Computed values

Calculations on GaAl6 (100) in C2/m (thickness t = 9.4 Å) with LDA yield an electronic density of states near the Fermi level (within about 0.2 eV) of 0.385 states/eV per atom.

With PBE+D3(BJ), we obtain for a 2D sheet of Ge2RhVTe6 in R3 (1 ML) a cleavage energy of 0.49 J/m^2.

Calculations on Ba2SrTi3O9 in P-3m1 with r²SCAN yield a crystal density of 5.766 g/cm³, a mean nearest-neighbor separation of 2.144 Å, a lattice constant a of 5.610 Å, a lattice constant c of 6.865 Å, an average nearest-neighbor distance around Ba (CN = 12) of 2.811 Å and an average nearest-neighbor distance around Sr (CN = 12) of 2.790 Å.

With rVV10, we obtain for a 2D sheet of ScGe2SbS5 in P3m1 (2-layer) a mean nearest-neighbor separation of 2.674 Å, a height difference Δz between the highest and lowest atoms of 28.16 Å and an average spacing between adjacent layers of 15.53 Å.